{"compound": "TiTeSe₂S₂", "space_group": "P-1", "system": "(100) biaxial strain, ε = +2.4%", "method": "r2SCAN+D3(BJ)", "a-axis lattice constant [angstrom]": 6.999, "unit-cell parameter b [angstrom]": 7.234, "length of lattice vector c [angstrom]": 7.482, "crystallographic density Dx [g cm⁻³]": 4.500, "mean nearest-neighbour distance [angstrom]": 2.531, "shortest S nearest-neighbour distance [angstrom]": 2.445}
{"compound": "YNbO₄ (yttrium orthoniobate)", "space_group": "I4₁/amd", "method": "DFT-r2SCAN", "a-axis lattice constant [angstrom]": 7.246, "length of lattice vector c [angstrom]": 6.661, "crystallographic density Dx [g cm⁻³]": 4.668, "mean nearest-neighbour distance [angstrom]": 1.915, "shortest O nearest-neighbour distance [angstrom]": 1.843, "longest O bond length in the first coordination shell [angstrom]": 1.843, "lab value": "YNbO4 (β-fergusonite, C2/c): density 5.57 g/cm³ (calculated from cell)"}
{"compound": "N (elemental nitrogen)", "space_group": "P6₃/mmc", "system": "uniaxial [11-20] strain of +3%", "method": "HSE06+D3", "a-axis lattice constant [angstrom]": 3.664, "crystallographic density Dx [g cm⁻³]": 1.062, "mean nearest-neighbour distance [angstrom]": 1.102, "shortest N nearest-neighbour distance [angstrom]": 1.102, "longest N bond length in the first coordination shell [angstrom]": 1.102, "average transverse strain [%]": -0.921, "lab value": "unstrained N2 (hcp, P63/mmc): a = 4.04, c = 6.6 Å (40 K); unstrained N2 (β, hcp, P63/mmc): density 0.995 g/cm³ (39 K, X-ray diffraction)"}
{"compound": "WMo₃C₄", "space_group": "P-6m2", "method": "DFT-r2SCAN", "a-axis lattice constant [angstrom]": 5.822, "length of lattice vector c [angstrom]": 2.823, "crystallographic density Dx [g cm⁻³]": 10.41, "mean nearest-neighbour distance [angstrom]": 2.190}
{"compound": "Hf₂NbIrO₈", "space_group": "Cmm2", "method": "DFT-r2SCAN", "a-axis lattice constant [angstrom]": 6.751, "unit-cell parameter b [angstrom]": 6.768, "length of lattice vector c [angstrom]": 6.288, "crystallographic density Dx [g cm⁻³]": 8.902, "mean nearest-neighbour distance [angstrom]": 2.014}
{"compound": "NaTaN₂", "space_group": "R-3m", "system": "under 7.5 GPa", "method": "DFT-r2SCAN", "a-axis lattice constant [angstrom]": 3.092, "length of lattice vector c [angstrom]": 16.42, "crystallographic density Dx [g cm⁻³]": 8.501, "mean nearest-neighbour distance [angstrom]": 2.176, "shortest Ta nearest-neighbour distance [angstrom]": 2.093, "longest Ta bond length in the first coordination shell [angstrom]": 2.093, "lab value": "NaTaN2 (R-3m) at ambient pressure: a = 3.139, c = 16.925 Å"}
{"compound": "MnIn", "space_group": "P6/mmm", "system": "-1% uniaxial strain along [11-20]", "method": "DFT-r2SCAN", "a-axis lattice constant [angstrom]": 5.604, "length of lattice vector c [angstrom]": 4.704, "crystallographic density Dx [g cm⁻³]": 6.652, "mean nearest-neighbour distance [angstrom]": 2.801, "shortest In nearest-neighbour distance [angstrom]": 2.775, "longest In bond length in the first coordination shell [angstrom]": 3.227}
{"compound": "Rb₂Cd₂F₄BrCl", "space_group": "I4mm", "system": "under 0.5 GPa", "method": "DFT-PBEsol", "a-axis lattice constant [angstrom]": 5.955, "length of lattice vector c [angstrom]": 12.94, "crystallographic density Dx [g cm⁻³]": 4.250, "mean nearest-neighbour distance [angstrom]": 2.385, "shortest F nearest-neighbour distance [angstrom]": 2.219, "longest F bond length in the first coordination shell [angstrom]": 2.226}
{"compound": "Rb₂PdS₂", "space_group": "Immm", "system": "uniaxial [100] strain of +1%", "method": "DFT-r2SCAN", "a-axis lattice constant [angstrom]": 3.689, "unit-cell parameter b [angstrom]": 7.337, "length of lattice vector c [angstrom]": 9.834, "crystallographic density Dx [g cm⁻³]": 4.261, "mean nearest-neighbour distance [angstrom]": 2.792, "shortest S nearest-neighbour distance [angstrom]": 2.397}
{"compound": "RhPt₂Ga₂", "space_group": "P-3m1", "method": "DFT-r2SCAN", "a-axis lattice constant [angstrom]": 4.138, "length of lattice vector c [angstrom]": 5.200, "crystallographic density Dx [g cm⁻³]": 13.62, "mean nearest-neighbour distance [angstrom]": 2.521}
{"compound": "WRuIr2", "space_group": "Ama2", "method": "DFT-r2SCAN", "a-axis lattice constant [angstrom]": 4.374, "unit-cell parameter b [angstrom]": 9.493, "length of lattice vector c [angstrom]": 5.502, "crystallographic density Dx [g cm⁻³]": 19.46, "mean nearest-neighbour distance [angstrom]": 2.694}
{"compound": "post-perovskite calcium metastannate", "method": "DFT-r2SCAN", "a-axis lattice constant [angstrom]": 3.131, "unit-cell parameter b [angstrom]": 10.38, "length of lattice vector c [angstrom]": 7.547, "crystallographic density Dx [g cm⁻³]": 5.602, "mean nearest-neighbour distance [angstrom]": 2.130, "lab value": "CaSnO3 (perovskite type, Pnma): density 5.572 g/cm³ (X-ray cell volume)"}
{"compound": "Ga8TeSe7", "space_group": "P3m1", "system": "-1.5% uniaxial strain along [11-20]", "method": "r2SCAN+D3(BJ)", "a-axis lattice constant [angstrom]": 3.793, "length of lattice vector c [angstrom]": 32.51, "crystallographic density Dx [g cm⁻³]": 5.124, "mean nearest-neighbour distance [angstrom]": 2.451, "shortest Te nearest-neighbour distance [angstrom]": 2.582, "longest Te bond length in the first coordination shell [angstrom]": 2.588}
{"compound": "SnSiGe₂", "space_group": "R3m", "system": "(0001) biaxial strain, ε = +1.5%", "method": "DFT-PBEsol", "a-axis lattice constant [angstrom]": 4.176, "length of lattice vector c [angstrom]": 20.11, "crystallographic density Dx [g cm⁻³]": 4.789, "mean nearest-neighbour distance [angstrom]": 2.472, "shortest Sn nearest-neighbour distance [angstrom]": 2.595, "longest Sn bond length in the first coordination shell [angstrom]": 2.649}
{"compound": "SnGeO4", "space_group": "P2/c", "method": "DFT-r2SCAN", "a-axis lattice constant [angstrom]": 4.554, "unit-cell parameter b [angstrom]": 5.515, "length of lattice vector c [angstrom]": 4.991, "crystallographic density Dx [g cm⁻³]": 6.771, "mean nearest-neighbour distance [angstrom]": 1.904, "cell angle beta (conventional cell) [deg]": 92.53}
{"compound": "La2ZnPtO6", "space_group": "R-3", "method": "DFT-HSE06", "a-axis lattice constant [angstrom]": 5.697, "length of lattice vector c [angstrom]": 13.31, "crystallographic density Dx [g cm⁻³]": 8.449, "mean nearest-neighbour distance [angstrom]": 2.085}
{"compound": "SrPdAuSi₂", "space_group": "I-4m2", "system": "uniaxial [110] strain of +2.4%", "method": "DFT-r2SCAN", "a-axis lattice constant [angstrom]": 4.407, "length of lattice vector c [angstrom]": 9.921, "crystallographic density Dx [g cm⁻³]": 7.714, "mean nearest-neighbour distance [angstrom]": 2.646, "shortest Pd nearest-neighbour distance [angstrom]": 2.542, "longest Pd bond length in the first coordination shell [angstrom]": 2.542}
{"compound": "BaSr₂In₃Sn₃H₃", "space_group": "R3", "method": "DFT-r2SCAN", "a-axis lattice constant [angstrom]": 8.144, "length of lattice vector c [angstrom]": 15.99, "crystallographic density Dx [g cm⁻³]": 5.510, "mean nearest-neighbour distance [angstrom]": 2.353}
{"compound": "Li3PSe3S", "space_group": "Cm", "method": "DFT-r2SCAN", "a-axis lattice constant [angstrom]": 8.245, "unit-cell parameter b [angstrom]": 8.268, "length of lattice vector c [angstrom]": 6.582, "crystallographic density Dx [g cm⁻³]": 3.012, "mean nearest-neighbour distance [angstrom]": 2.266, "cell angle beta (conventional cell) [deg]": 128.0}
{"compound": "Ga₃Ge", "space_group": "Fm-3m", "method": "DFT-r2SCAN", "a-axis lattice constant [angstrom]": 6.665, "crystallographic density Dx [g cm⁻³]": 6.321, "mean nearest-neighbour distance [angstrom]": 2.886}
{"compound": "Na₂ThP₂", "space_group": "P-3m1", "method": "DFT-r2SCAN", "a-axis lattice constant [angstrom]": 4.386, "length of lattice vector c [angstrom]": 7.377, "crystallographic density Dx [g cm⁻³]": 4.593, "mean nearest-neighbour distance [angstrom]": 2.860, "shortest P nearest-neighbour distance [angstrom]": 2.837, "longest P bond length in the first coordination shell [angstrom]": 3.067}
{"compound": "Cd₃HgS₃Se", "space_group": "Amm2", "method": "DFT-HSE06", "a-axis lattice constant [angstrom]": 4.216, "unit-cell parameter b [angstrom]": 8.428, "length of lattice vector c [angstrom]": 11.91, "crystallographic density Dx [g cm⁻³]": 5.595, "mean nearest-neighbour distance [angstrom]": 2.564, "mean separation ⟨d⟩ between cadmium and its 4 closest neighbors [angstrom]": 2.580}
{"compound": "CaAuF₅", "space_group": "P-1", "method": "DFT-PBEsol", "a-axis lattice constant [angstrom]": 4.279, "unit-cell parameter b [angstrom]": 5.231, "length of lattice vector c [angstrom]": 5.907, "crystallographic density Dx [g cm⁻³]": 4.503, "mean nearest-neighbour distance [angstrom]": 1.986}
{"compound": "hexagonal diamond Si", "space_group": "P63/mmc", "system": "+1% uniaxial strain along [0001]", "method": "DFT-r2SCAN", "a-axis lattice constant [angstrom]": 3.824, "length of lattice vector c [angstrom]": 6.399, "crystallographic density Dx [g cm⁻³]": 2.301, "mean nearest-neighbour distance [angstrom]": 2.354, "shortest Si nearest-neighbour distance [angstrom]": 2.354, "longest Si bond length in the first coordination shell [angstrom]": 2.385, "lab value": "unstrained Si (Si(IV), hexagonal hP4, P63/mmc): a = 3.8, c = 6.28 Å (293 K, metastable phase); unstrained Si (cubic, Fd-3m): density 2.328 g/cm³ (300 K)"}